First-principles data

Formula  Symmetry  Method  Remark  Maximum on-site magnetic moment [μB]  Ferromagnetic stabilization energy relative to the lowest competing magnetic order [meV per magnetic atom]
Ni2InAlO5  C2/m  r²SCAN+U  the magnetic order is undecided  1.71  -51